Ruddlesden-Popper barium orthostannate (#139), under uniaxial strain of -1% in the [110] direction by HSE06 => mean transverse strain ε_trans 0.274 %
Pd3Ni2AgIn2 (R3m) by SevenNet-0 (machine-learned potential) => volume per atom 16.0 Å³/atom
Zr4CrMn3 (#123) by PBEsol (remark: doubtful) => density ρ 7.607 g/cm^3, nearest-neighbor distance averaged over all atoms 2.719 Å, length of lattice vector a 3.161 Å, lattice parameter c 12.71 Å, mean distance between the zirconium site and the 8 closest atoms 2.743 Å
Ba2IrCuO6 (#87), biaxially strained by +3% in the (100) plane by HSE06 (remark: doubtful) => magnetic moment per atom 0.40 Bohr magnetons per atom
Zr3TiCo4Ge4 (Pm), +1.6% uniaxial strain along [100] by PBEsol => volume per atom 14.8 Å³/atom
PtCu6Al7 (P2/m) by vdW-DF (remark: doubtful: it includes the strain energy of another functional's geometry) => formation energy from the elements -0.24 eV atom⁻¹
MnTe (F-43m), -0.75% biaxial strain in the (111) plane by MACE-MPA-0 (machine-learned potential) => strain-induced change in total energy 0.711 meV/atom, mean in-plane stress (negative in compression) -0.459 GPa
Cu2Mo2O7 (#2) by PBE0-1/3 => computed Eg^dir 3.794 eV, shear modulus (VRH average) 16.17 GPa, E_Hill 44.70 GPa, isotropic Poisson ratio (VRH) 0.382, longitudinal sound speed in the polycrystalline material 4.129 km s⁻¹, shear sound speed (polycrystalline) 1.804 km s⁻¹